Simulation summary

[vdW-DF-cx] HfPt3S8 in C2/m, Al atom occupying a Pt lattice site (site 2 of 2), substituted fraction x = 1/9 (remark: doubtful: it includes the strain energy of another functional's geometry): substitution energy E_sub = -1.7 eV
[SevenNet-0 (machine-learned potential)] Sc3Pd2Ni in P-3m1: bulk modulus = 115 GPa
[PBEsol] Ca3Ga4Si2 in C2/m: bulk modulus = 58 GPa
[r²SCAN] Zr6CO2(10-10) in P-31m, t_film = 19.5 Å: density of states within about 0.2 eV of the Fermi energy = 0.743 states/eV per atom
[PBEsol] In3GaAs3Sb in R3m: computed energy separation between the highest filled and lowest empty states = 0.000 eV
[PBEsol+U] SrZn2P2 in I4/mmm (remark: doubtful: the gap is so narrow that the bands may be inverted): harmonic mean of the directional hole effective masses = 0.321 m_e
[HSE06] L12 NbRu3, Ge atom occupying a Nb lattice site, 12.5% Ge substitution: density of states within about 0.4 eV of the Fermi energy = 0.818 states/eV per atom
[LDA] InAl2NP2(100) in Imm2, t_film = 7.5 Å: computed band gap = 1.5 eV
[N12] Ta2Mo(100) in C2/m, t_film = 12.0 Å (remark: doubtful: it includes the strain energy of another functional's geometry): surface energy per unit area = 3.3 J/m²
[PET-OMAD-S (machine-learned potential)] Ti6TaIn5(010) in Cmmm, t_film = 6.6 Å: surface energy per unit area = 1.2 J/m²
[r²SCAN] FeRu3CoNi2 in Amm2 (remark: doubtful: the cell and its end members may not have kept one structure): E_mix (ref. Fe4CoNi2 and Ru4CoNi2, both Fmm2) = 44.05 meV per atom
[PBEsol] Ca6Mg2O in Fm-3m, Cl substituting for O, 1 in 4: density of states within about 0.4 eV of the Fermi energy = 0.853 states/eV per atom